First-principles data

## CoCl(H$_{2}$O)$_{5}$⁺ (aq), octahedral, quartet
B3LYP-D4/C-PCM with no outer waters results
O–H bond length for the most positively charged H: 0.971 angstrom
zero-point energy correction: 323.8 kJ mol⁻¹
Co coordination number: 6